Crystal; Space group; System; Functional; Surface energy [J/m²]
hexagonal Zr2IrAl3(10-10) surface; P63/mmc; -; DFT-r2SCAN; 1.7
monoclinic Sc5Se2(20-1) surface; C2/c; -; DFT-r2SCAN; 1.1
tetragonal Ta5Mo4Co(111) surface; P4/mmm; -; DFT-r2SCAN; 3.0
chalcopyrite CdSnSb2(112) surface; -; -; r2SCAN+rVV10; 0.6
ScAl7N8; Cm; (010) surface; r2SCAN+rVV10; 3.4
Pd9ZnSb2; P4/mmm; (111) surface; DFT-r2SCAN; 1.4
monoclinic Mg4Ti5GeO16(11-2) surface; Cm; -; DFT-r2SCAN; 1.2
orthorhombic Ca5Ga2N4(111) surface; Cmce; -; DFT-r2SCAN; 0.9
monoclinic Ca5Al2Si3O14(111) surface; C2/c; -; DFT-r2SCAN; 1.1
tetragonal NdCo9Ga4(101) surface; I4/mcm; -; DFT-r2SCAN; 1.9
orthorhombic Ca3In2O6(101) surface; Pbam; -; DFT-r2SCAN; 1.3
monoclinic Ba4Pd(100) surface; P2/m; -; DFT-r2SCAN; 0.3
orthorhombic BaY2Te4(101) surface; Pnma; -; r2SCAN+rVV10; 0.7
hexagonal Ti6GaSn(30-31) surface; P-6m2; -; DFT-PBEsol; 2.0
orthorhombic InTe2(130) surface; Cmcm; -; r2SCAN+rVV10; 0.3
orthorhombic Tb2Zn2Ga3(021) surface; Cmcm; -; DFT-r2SCAN; 1.4
tetragonal BaCo2Si2(001) surface; I4/mmm; ISPIN = 1; DFT-r2SCAN; 0.9
monoclinic Sr5YO6(11-1) surface; C2/m; -; DFT-r2SCAN; 0.5
orthorhombic Zr3PtC(001) surface; Cmcm; -; r2SCAN+rVV10; 2.4
tetragonal Hg3CdS4(114) surface; I-42m; -; r2SCAN+rVV10; 0.4
tetragonal manganese gallium sulfide(121) surface; I-4; -; DFT-r2SCAN; 0.6
rhombohedral Bi2MgTe4(0001) surface; R-3m; -; r2SCAN+rVV10; 0.1
rhombohedral magnesium indium selenide(0001) surface; R-3m; -; r2SCAN+rVV10; 0.1
cubic TiTaOs2(111) surface; Fm-3m; -; r2SCAN+rVV10; 3.2